Task: estimate the r²SCAN+DMFT at 600 K with a fixed double counting result for BCoPd5Si (Pmc21) (double counting: fixed, bands: r2scan, kelvin: 600).
Answer: magnetic ions' share of the states at the poorer edge of the gap by DMFT, taken as 0 if there is no gap or a wide band sets it 0.00 %

Q: What does r²SCAN give for Al3MoO6 (R-3)?
A: The calculated least direct gap is 1.81 eV.

Task: estimate the r²SCAN+rVV10 result for AuHgTe2 (C2/m).
Answer: formation energy -0.08 eV per atom

Task: estimate the r²SCAN+rVV10 result for KO2Sb (C2/c).
Answer: shear modulus 21 GPa and Young's modulus 52 GPa

Q: What does r²SCAN+rVV10 give for F22TiY6 (P-1)?
A: The volume is 12.7 Å³ per atom.

Q: What does r²SCAN give for C2Nb3 (Fddd)?
A: The shear modulus is 120 GPa and the Young's modulus is 307 GPa.

Task: estimate the r²SCAN+rVV10 result for O7SbTa2 (P21).
Answer: net magnetic moment 0.00 μB per atom

Task: estimate the r²SCAN+rVV10 result for CrH2Mg2O5 (Pbcm).
Answer: formation energy -2.09 eV per atom

Task: estimate the r²SCAN result for H15Hf2Sc6 (Imm2).
Answer: volume 9.2 Å³ per atom

Q: What does r²SCAN+rVV10 give for As2Se3Si3 (P1)?
A: The density is 3.89 g/cm³, the energy above competing phases is 25 meV/atom and the cohesive energy is 3.89 eV/atom.

Q: What does r²SCAN+U give for FeO5VZn (C2/c)?
A: The bulk modulus is 131 GPa.

Task: estimate the r²SCAN result for the (100) C4TaTc4Zr3 surface (Pma2).
Answer: work function 4.05 eV

Q: What does r²SCAN+U give for O32V25 (P1)?
A: The largest atomic moment is 2.12 μB, the magnetisation is 0.00 T and the lead of parallel spins over the best other order is -125 meV per magnetic atom.

Task: estimate the r²SCAN result for Fe4Ir9Rh3 (P4/mmm).
Answer: volume 13.7 Å³ per atom

Q: What does HSE06 with spin-orbit coupling give for PbSe2Sn (R-3m)?
A: The excess of the least direct gap over the band gap by HSE06 with spin-orbit coupling is 0.00 eV, the narrowing of HSE06's band gap by spin-orbit coupling is -0.01 eV and the band gap by HSE06 without spin-orbit coupling is 0.13 eV.

Task: estimate the r²SCAN+U result for NaCrTiO4 (Pnma) (remark: the magnetic order is undecided).
Answer: largest atomic moment 2.43 μB, magnetisation 0.49 T and lead of parallel spins over the best other order -1 meV per magnetic atom